Calculated properties

gaseous Ag(PF3), name: (trifluorophosphine)silver | B2GP-PLYP-D3(BJ)//ωB97X-D3(BJ) (remark: not checked against measurements) | IE_v: 7.05 eV | adiabatic ionization potential: 6.46 eV | vertical EA: 1.17 eV | AEA: 1.48 eV | vertical electron detachment energy of the anion: 1.61 eV
gaseous SiF(NH3), name: amminefluorosilicon | PBE0-D3(BJ)//ωB97X-D3(BJ) (remark: not checked against measurements) | IE_v: 6.20 eV | adiabatic ionization potential: 6.08 eV | adiabatic electron affinity (anion is a weakly bound complex of fragments): 0.32 eV | VDE of the anion (dissociated into weakly bound fragments): 1.30 eV
gaseous SiCl2(SMe), name: dichloro(methanethiolato)silicon | CCSD(T)//ωB97X-D3(BJ) (remark: not checked against measurements) | IE_v: 8.25 eV | adiabatic ionization potential: 7.08 eV | vertical EA: 1.67 eV | AEA: 2.64 eV | vertical electron detachment energy of the anion: 3.49 eV
gaseous InH(OiPr), name: hydrido(isopropoxo)indium | r2SCAN-D4//ωB97X-D3(BJ) (remark: not checked against measurements) | IE_v: 7.62 eV | adiabatic ionization potential: 6.78 eV | vertical EA: 1.19 eV | AEA: 1.76 eV | vertical electron detachment energy of the anion: 2.10 eV
gaseous BMe(NH2)2, name: diamino(methyl)borane | ωB97M-V//ωB97X-D3(BJ) | IE_v: 9.24 eV
gaseous HfH(NMe2)2, name: bis(dimethylamido)hydridohafnium | ωB97M-V//ωB97X-D3(BJ) (remark: not checked against measurements) | IE_v: 5.89 eV | adiabatic ionization potential: 5.71 eV | AEA: 0.05 eV | vertical electron detachment energy of the anion: 0.23 eV
gaseous Te(SiH3)Cl, name: chloro(silyl)tellurium | ωB97M-V//ωB97X-D3(BJ) (remark: not checked against measurements) | IE_v: 8.65 eV | adiabatic ionization potential: 8.44 eV | vertical EA: 0.77 eV | AEA: 1.90 eV | vertical electron detachment energy of the anion: 3.03 eV
gaseous AsH2(vinyl), name: vinylarsine | PBE0-D3(BJ)//ωB97X-D3(BJ) (remark: not checked against measurements) | IE_v: 9.65 eV | adiabatic ionization potential: 8.70 eV
gaseous Se(NH2)(OiPr), name: amido(isopropoxo)selenium | PBE0-D3(BJ)//ωB97X-D3(BJ) (remark: not checked against measurements) | IE_v: 8.49 eV | AEA: 0.38 eV | vertical electron detachment energy of the anion: 2.17 eV
gaseous CuCl(NH3), name: amminechlorocopper | CCSD(T)//ωB97X-D3(BJ) (remark: not checked against measurements) | IE_v: 9.22 eV | adiabatic ionization potential: 9.25 eV | vertical EA: 0.38 eV | AEA: 0.43 eV | vertical electron detachment energy of the anion: 0.42 eV
gaseous CoCl2(NH2), name: amidodichlorocobalt | ωB97M-V//ωB97X-D3(BJ) (remark: not checked against measurements) | IE_v: 10.05 eV | adiabatic ionization potential: 9.80 eV | vertical EA: 3.31 eV | AEA: 3.62 eV
gaseous GeHEt, name: ethylhydridogermanium | CCSD(T)//ωB97X-D3(BJ) (remark: not checked against measurements) | IE_v: 8.69 eV | adiabatic ionization potential: 8.27 eV | vertical EA: 0.75 eV | AEA: 0.83 eV | vertical electron detachment energy of the anion: 0.87 eV